DFT results

r2SCAN predicts that BaCuSn₂ (Cmmm) has a (ρλ)_max (worst transport axis) of 39.2 ×10⁻¹⁶ Ω m².
r2SCAN predicts that Y₂PaMoO₈ (Cmmm) has a per-atom electron population of the occupied Mo(4d) states of 3.5, an occupied Mo 4d band center relative to the valence band maximum of -4.94 eV, a per-atom electron population of the occupied O(2p) states of 4.8 and an occupied O 2p band center relative to the valence band maximum of -4.06 eV.
r2SCAN gives Sr2AcPaO6 (P21/c) a Bader volume averaged over Sr sites of 17.6 Å^3, a Bader volume averaged over Ac sites of 22.0 Å^3, a Bader volume averaged over Pa sites of 15.8 Å^3 and a Bader volume averaged over O sites of 16.4 Å^3.
r2SCAN predicts that Hf₅Co₄Pt (P4/mmm) has a (ρλ)_max (worst transport axis) of 106 ×10⁻¹⁶ Ω m².